HSE06 predicts that the (001) facet of Tl2TeCl2Br4 [C2/m, No. 12] (12.1 Å thin film) has an ionization energy of 6.79 eV.
MS-PBEl predicts that Bi3SbSe8 [P1] has an electron effective mass of 0.18 electron masses.
PBEsol predicts that TlHgInBrCl5 [P1, No. 1] has a bulk modulus of 18 GPa.
r2SCAN gives a neutral vacant cobalt site (Va_Co) in ScCo4Al8 [I4/mmm, No. 139] (26-site supercell, all Δμ = 0 relative to the elemental phases) a formation energy of 1.58 eV.